First-principles data

Crystal, Symmetry, Method, Remark, net magnetic moment μ [μB per atom]
SnBi2Se4, #166, r²SCAN, -, 0.00
NaFe3O5, Cmcm, r²SCAN+U, -, 0.00
Nb2VSe4, C2/m, r²SCAN+rVV10, -, 0.00
Pb2Pd3Se2, #166, r²SCAN, -, 0.00
pyroxmangite (MnSiO3), -, r²SCAN+U, the magnetic order is undecided, 0.00
NbTi3P3, #221, r²SCAN, -, 0.26
V7CrCa12O32, #1, r²SCAN, the magnetic order is undecided, 0.02
Sc3P2S, #71, PBEsol, -, 0.00
Mn6Fe7, C2/m, r²SCAN, -, 0.00
TiSiO4, Cmmm, HSE06, -, 0.00
Mg2Cu3Zn, R-3m, r²SCAN+rVV10, -, 0.00
Y7Al24WO48, C2, r²SCAN, the magnetic order is undecided, 0.04